Calculated properties

According to HSE06@PBE, Rb2TaNbO6 (space group Fm-3m) (on the lattice of K2TaNbO6) has a calculated smallest direct gap of 3.585 eV. According to HSE06@PBE, LaPb2TaO6 (space group C2/m) has a calculated smallest direct gap of 3.158 eV. According to LDA, GeSiO4 (space group Cmmm, no. 65) (with the lattice vectors of SnSiO4) has a calculated smallest direct gap of 1.388 eV. According to HSE06, Hf3TiO8 (space group P-4m2, no. 115) (with the lattice vectors of Hf3ZrO8) has a calculated smallest direct gap of 3.816 eV. According to HSE06@PBE, monoclinic LiYO2 (space group P21/c, no. 14) (biaxial ε∥ = +1.2%, (001) plane) has a calculated smallest direct gap of 5.661 eV. At the GLLB-SC level, ScGaN2 (space group P3m1, no. 156) (biaxial ε∥ = +3%, (11-20) plane) shows a calculated smallest direct gap of 3.142 eV. According to PBE, Ge3SiO8 (space group P2/m) has a calculated smallest direct gap of 1.597 eV. According to PBE, TiSn3S8 (space group R-3m) (+0.75% biaxial strain in the (0001) plane) has a calculated smallest direct gap of 0.544 eV.